Calculated properties

rev-vdW-DF2 run on TiTaSb (I4/mmm, tetragonal) finished: density of electronic states g(E) within roughly 0.2 eV on either side of the Fermi level = 0.629 states/eV per atom
DFT-PBEsol run on SrPtGa (P63/mmc) finished: electrical resistivity at 300 K = 18.6 μΩ cm
GFN1-xTB (tight binding) run on B7NP6 (I-4m2, tetragonal), uniaxial [001] strain of -3.6% finished: computed bandgap energy = 1.96 eV
PBEsol0 run on MgCdZn3Te5 (Imm2, orthorhombic) finished: computed E_g^dir = 2.701 eV